[r2SCAN+rVV10 with HSE06 band edges] CdSe(11-20) [P63mc]/CaGeN2(110) [I-42d] junction: valence band offset E_v(CdSe) − E_v(CaGeN2) = 0.39 eV, conduction band offset E_c(CdSe) − E_c(CaGeN2) = -2.16 eV
[r2SCAN+rVV10 with HSE06 band edges] Ga2O3(0001) [R-3c]/TeO2(101) [P41212] junction: valence band offset E_v(Ga2O3) − E_v(TeO2) = 0.18 eV, conduction band offset E_c(Ga2O3) − E_c(TeO2) = 0.69 eV
[r2SCAN+rVV10 with HSE06 band edges] LaAlO3(110) [Pm-3m]/Dy2O3(110) [Ia-3] junction (remark: 4f levels left out): valence band offset E_v(LaAlO3) − E_v(Dy2O3) = -0.25 eV, conduction band offset E_c(LaAlO3) − E_c(Dy2O3) = -0.87 eV
[r2SCAN+rVV10 with HSE06 band edges] SiO2(100) [I-42d]/SrO(100) [Fm-3m] junction: valence band offset E_v(SiO2) − E_v(SrO) = -3.19 eV, conduction band offset E_c(SiO2) − E_c(SrO) = -0.14 eV
[r2SCAN+rVV10 with HSE06 band edges] HfO2(100) [Pca21]/SrO(100) [Fm-3m] junction: valence band offset E_v(HfO2) − E_v(SrO) = -1.09 eV, conduction band offset E_c(HfO2) − E_c(SrO) = 0.17 eV
[r2SCAN+rVV10 with HSE06 band edges] Ba2ZrO4(001) [I4/mmm]/AlP(110) [F-43m] junction: valence band offset E_v(Ba2ZrO4) − E_v(AlP) = -0.46 eV, conduction band offset E_c(Ba2ZrO4) − E_c(AlP) = 1.88 eV
[r2SCAN+rVV10 with HSE06 band edges] I4/mmm Ca4Bi2O(001) on P42/mnm SnO2(100): valence band offset E_v(Ca4Bi2O) − E_v(SnO2) = 3.39 eV, conduction band offset E_c(Ca4Bi2O) − E_c(SnO2) = 1.46 eV
[r2SCAN+rVV10 with HSE06 band edges] Pn-3m Cu2O(110) on Fm-3m KCl(110): valence band offset E_v(Cu2O) − E_v(KCl) = 3.69 eV, conduction band offset E_c(Cu2O) − E_c(KCl) = -0.95 eV
[r2SCAN+rVV10 with HSE06 band edges] Ca4Bi2O(001) [I4/mmm]/ZnO(10-10) [P63mc] junction: valence band offset E_v(Ca4Bi2O) − E_v(ZnO) = 3.09 eV, conduction band offset E_c(Ca4Bi2O) − E_c(ZnO) = 1.50 eV
[r2SCAN+rVV10 with HSE06 band edges] BP(110) [F-43m]/Y2SiO5(20-1) [C2/c] junction: valence band offset E_v(BP) − E_v(Y2SiO5) = 3.00 eV, conduction band offset E_c(BP) − E_c(Y2SiO5) = -1.61 eV
[r2SCAN+rVV10 with HSE06 band edges] Pnma SrSnO3(001) on Cmc21 BaZnF4(010): valence band offset E_v(SrSnO3) − E_v(BaZnF4) = 1.72 eV, conduction band offset E_c(SrSnO3) − E_c(BaZnF4) = -1.87 eV
[r2SCAN+rVV10 with HSE06 band edges] AgInTe2(001) [I-42d]/Sr4P2O(001) [I4/mmm] junction: valence band offset E_v(AgInTe2) − E_v(Sr4P2O) = 0.07 eV, conduction band offset E_c(AgInTe2) − E_c(Sr4P2O) = -1.04 eV
[r2SCAN+rVV10 with HSE06 band edges] BaBiO3(111) [C2/m]/NiO(100) [Fm-3m] junction: valence band offset E_v(BaBiO3) − E_v(NiO) = 0.71 eV, conduction band offset E_c(BaBiO3) − E_c(NiO) = -3.33 eV
[r2SCAN+rVV10 with HSE06 band edges] SiGe(110) [F-43m]/AgGaS2(101) [I-42d] junction: valence band offset E_v(SiGe) − E_v(AgGaS2) = 1.08 eV, conduction band offset E_c(SiGe) − E_c(AgGaS2) = -0.18 eV
[r2SCAN+rVV10 with HSE06 band edges] I-42d AgGaSe2(101) on Pbcm CaNb2O4(100): valence band offset E_v(AgGaSe2) − E_v(CaNb2O4) = -0.96 eV, conduction band offset E_c(AgGaSe2) − E_c(CaNb2O4) = -1.67 eV
[r2SCAN+rVV10 with HSE06 band edges] In2S3(001) [I41/amd]/Ba2ZnBi2(011) [Ibam] junction: valence band offset E_v(In2S3) − E_v(Ba2ZnBi2) = -2.32 eV, conduction band offset E_c(In2S3) − E_c(Ba2ZnBi2) = -0.42 eV
[r2SCAN+rVV10 with HSE06 band edges] Sc2O3(100) [Ia-3]/SrZrN2(10-14) [R-3m] junction: valence band offset E_v(Sc2O3) − E_v(SrZrN2) = -2.68 eV, conduction band offset E_c(Sc2O3) − E_c(SrZrN2) = 1.86 eV
[r2SCAN+rVV10 with dielectric-dependent hybrid r2SCAN band edges] ZnSnP2(110) [I-42d]/AlGaAs2(112) [P-4m2] [zincblende (110)] junction, fit 3 (remark: not checked against measurements): valence band offset E_v(ZnSnP2) − E_v(AlGaAs2) = -0.01 eV, conduction band offset E_c(ZnSnP2) − E_c(AlGaAs2) = -0.09 eV
[r2SCAN+rVV10 with HSE06 band edges] GaSb(110) [F-43m]/TiS2(0001) [P-3m1] junction: valence band offset E_v(GaSb) − E_v(TiS2) = 0.25 eV, conduction band offset E_c(GaSb) − E_c(TiS2) = 0.25 eV
[r2SCAN+rVV10 with HSE06 band edges] Pmn21 Cu2MgSiS4(110) on P-4m2 InGaAs2(100) [zincblende (110)]: valence band offset E_v(Cu2MgSiS4) − E_v(InGaAs2) = -0.53 eV, conduction band offset E_c(Cu2MgSiS4) − E_c(InGaAs2) = 2.01 eV
[r2SCAN+rVV10 with HSE06 band edges] P-421m BaSe3(100) on R-3c Ga2O3(0001): valence band offset E_v(BaSe3) − E_v(Ga2O3) = 3.29 eV, conduction band offset E_c(BaSe3) − E_c(Ga2O3) = 0.51 eV
[r2SCAN+rVV10 with HSE06 band edges] GaS(0001) [P63/mmc]/ScN(100) [Fm-3m] junction: valence band offset E_v(GaS) − E_v(ScN) = -1.78 eV, conduction band offset E_c(GaS) − E_c(ScN) = -0.43 eV
[r2SCAN+rVV10 with HSE06 band edges] Fmmm Rb2P3(111) on P42/mnm ZnF2(110): valence band offset E_v(Rb2P3) − E_v(ZnF2) = 5.58 eV, conduction band offset E_c(Rb2P3) − E_c(ZnF2) = 0.78 eV
[r2SCAN+rVV10 with HSE06 band edges] ZnGeP2(110) [I-42d]/CuCl(110) [F-43m] junction (remark: this method missed its lab check): valence band offset E_v(ZnGeP2) − E_v(CuCl) = 0.28 eV, conduction band offset E_c(ZnGeP2) − E_c(CuCl) = -0.22 eV
[r2SCAN+rVV10 with HSE06 band edges] GaS(0001) [P63/mmc]/La2O2Te(101) [I4/mmm] junction: valence band offset E_v(GaS) − E_v(La2O2Te) = -1.84 eV, conduction band offset E_c(GaS) − E_c(La2O2Te) = -2.18 eV
[r2SCAN+rVV10 with HSE06 band edges] SrO(100) [Fm-3m]/BaO(100) [Fm-3m] junction: valence band offset E_v(SrO) − E_v(BaO) = -0.16 eV, conduction band offset E_c(SrO) − E_c(BaO) = 1.39 eV
[r2SCAN+rVV10 with HSE06 band edges] PbSe(111) [Fm-3m]/Er2O2Se(0001) [P-3m1] junction (remark: 4f levels left out): valence band offset E_v(PbSe) − E_v(Er2O2Se) = 0.76 eV
[r2SCAN+rVV10 with HSE06 band edges] In2Ge2O7(110) [C2/m]/AlSb(110) [F-43m] junction: valence band offset E_v(In2Ge2O7) − E_v(AlSb) = -3.29 eV, conduction band offset E_c(In2Ge2O7) − E_c(AlSb) = -0.97 eV
[r2SCAN+rVV10 with HSE06 band edges] Ba3SiO5(112) [I4/mcm]/GeTe(110) [Fm-3m] junction: valence band offset E_v(Ba3SiO5) − E_v(GeTe) = -0.22 eV, conduction band offset E_c(Ba3SiO5) − E_c(GeTe) = 4.43 eV
[r2SCAN+rVV10 with HSE06 band edges] Immm K2PtS2(001) on P4/nmm BaHCl(001): valence band offset E_v(K2PtS2) − E_v(BaHCl) = 3.67 eV, conduction band offset E_c(K2PtS2) − E_c(BaHCl) = 1.64 eV
[r2SCAN+rVV10 with HSE06 band edges] AgYTe2(101) [P-421m]/PbS(111) [Fm-3m] junction: valence band offset E_v(AgYTe2) − E_v(PbS) = -0.85 eV
[r2SCAN+rVV10 with HSE06 band edges] BaSiF6(11-20) [R-3m]/Y2GeO5(10-1) [C2/c] junction: valence band offset E_v(BaSiF6) − E_v(Y2GeO5) = -2.75 eV, conduction band offset E_c(BaSiF6) − E_c(Y2GeO5) = 1.70 eV